Simulation summary

r2SCAN+U run on LiCoF4 in P21/c finished: elastic constant (C44) = 58.2 GPa, elastic constant (C55) = 37.2 GPa, elastic constant (C66) = 47.7 GPa, elastic constant (C15) = 6.6 GPa, elastic constant (C25) = -16.9 GPa, elastic constant (C35) = -6.0 GPa